DFT (r2SCAN) run on o-HfO₂ (Pca2₁), phosphorus interstitial (Pᵢ) (remark: the guest may have taken a host atom's site) finished: P–Hf nearest-neighbour bond length for charge -3 = 2.39 Å